With DD-PBE0 on HSE06 geometries, we obtain for gallium replacing aluminum neighboring hafnium replacing aluminum (GaAl–HfAl) in θ-Al2O3 (charge 0, spin 1/2, on the Al site with 4 O at a mean 1.77 Å and the Al site with 6 O at a mean 1.93 Å, about C1 symmetry, nucleus: O with 2 Al at 1.76 to 1.80 Å and 1 Ga at 1.87 Å, 3.24 Å from the atom with the most spin) (remark: this charge is never the stable one) a ¹⁷O A_iso of -145 MHz, an electron–nuclear dipolar coupling constant T for ¹⁷O (A∥ = A_iso + 2T) of -16.0 MHz, an e²qQ/h for ¹⁷O of 4.29 MHz and a Voronoi spin population of the atom of 0.113 electrons.

With PBEsol on HSE06 geometries, we obtain for F on O's site next to Mg on Zr's site in monoclinic ZrO2 (P21/c) (charge 0, spin 1/2, on the O site with 3 Zr at a mean 2.09 Å, about C1 symmetry, nucleus: O with 1 Mg at 2.18 Å and 2 Zr at 2.20 to 2.25 Å, with the most spin) (remark: this charge is never the stable one) a ¹⁷O A_iso of -22.1 MHz, an electron–nuclear dipolar coupling constant T for ¹⁷O (A∥ = A_iso + 2T) of -91.3 MHz, an e²qQ/h for ¹⁷O of -10.3 MHz and a Voronoi spin population of the atom of 0.632 electrons.